GGA-PBEsol gives the band of the O-H stretch of hydrogen-bonded OH bonded to Si (the highest in wavenumber of 3 such; one mode per cell) at the reacting site after the step O-SiMe3* + Sn(NMe2)4 → O-Sn(NMe2)3* + SiMe3(NMe2) (earlier: SiMe3(NMe2) binds at O-H and loses NMe2 as HNMe2) on α-cristobalite SiO2(101) with a single-silanol density of 4.9 nm⁻² (cell covering 1.6 square nanometres) (remark: such values missed their lab check in r2SCAN+rVV10; the product may have lower forms) a harm. freq. of 3308 1/cm.